We ran ωB97M-V//ωB97X-D3(BJ) on the gas-phase dissociative ionization e⁻ + HfCl3(OPh) → HfCl3⁺ + OPh + 2 e⁻ (remark: not checked against measurements) and found that its 0 K thermochemical limit for the reaction is 12.37 eV.